DFT results

A neutral vacant Mo site in orthorhombic Mo$_2$C (space group Pbcn) (chemical potentials bounded by the elemental phases or spontaneous vacancy formation, competing compounds not considered) was studied in PBEsol on r2SCAN geometries (remark: not checked against measurements), where its Mo-rich formation energy equals 2.93 eV and its C-rich formation energy equals 2.63 eV.